Simulation summary

Formula & Space group & Method & Result \\
\hline
Sr2MgPt3As4 & P-4m2 & r²SCAN & average volume of strontium atoms by Bader partitioning 18.3 Å^3; average volume of magnesium atoms by Bader partitioning 6.3 Å^3; average volume of platinum atoms by Bader partitioning 24.4 Å^3; average volume of arsenic atoms by Bader partitioning 22.3 Å^3 \\
KTaB2O6 & Pmn21 & r²SCAN & average volume of potassium atoms by Bader partitioning 21.9 Å^3; average volume of tantalum atoms by Bader partitioning 9.0 Å^3; average volume of boron atoms by Bader partitioning 1.6 Å^3; average volume of oxygen atoms by Bader partitioning 16.8 Å^3 \\
CsCr5S8 & C2/m & r²SCAN & average volume of cesium atoms by Bader partitioning 32.2 Å^3; average volume of chromium atoms by Bader partitioning 9.7 Å^3; average volume of sulfur atoms by Bader partitioning 23.7 Å^3 \\
La3Ni2Ga7 & R-3m & r²SCAN & average volume of lanthanum atoms by Bader partitioning 22.4 Å^3; average volume of nickel atoms by Bader partitioning 14.8 Å^3; average volume of gallium atoms by Bader partitioning 18.8 Å^3 \\